Computed values

Task: estimate the DD-RSH-CAM result for the Cd_{Al} defect in cubic ordered Ga0.875Al0.125As in F-43m, no. 216 (an ordered alloy).
Answer: shortest Cd–As bond length, q = 0 2.57 angstrom, magnitude of the Cd displacement from its lattice site for defect charge 0 0.01 angstrom, shortest Cd–As bond length, q = -1 2.58 angstrom and magnitude of the Cd displacement from its lattice site for defect charge -1 0.02 angstrom